| compound | system | theory | remark | result |
|---|---|---|---|---|
| amorphous Al2O3 surface with an OH density of 7.2 nm⁻² | reaction APTES → C9H22NO3Si* + H* (by N-H scission; APTES = (3-aminopropyl)triethoxysilane), 1.11 nm² supercell | r2SCAN+rVV10 | crowded by its periodic images; one patch of a glass that a learned potential made; the slab has a lower form | Bader atomic charge of the Al atom taking part in the reaction, at the transition state 2.58 e; Bader atomic charge of the O atom taking part in the reaction, at the transition state -1.56 e; Bader atomic charge of the N atom taking part in the reaction, at the transition state -1.44 e; Bader atomic charge of the H atom taking part in the reaction, at the transition state 0.62 e |
| α-cristobalite SiO2(101) with a single-silanol density of 4.9 nm⁻² | reaction O-AlMe2* + OH → O-AlMe(OH)* + Me (ligand's substitution by a radical; following O-H* + AlMe3 → O-AlMe2* + CH4; the grafted Al is bonded to one O and one OH of the surface), 1.63 nm² supercell | r2SCAN+rVV10 | charges from the smooth valence density | effective Bader charge at the TS geometry of the Al atom taking part in the reaction 2.37 e; effective Bader charge at the TS geometry of the C atom taking part in the reaction -0.34 e; effective Bader charge at the TS geometry of the O atom taking part in the reaction -1.45 e |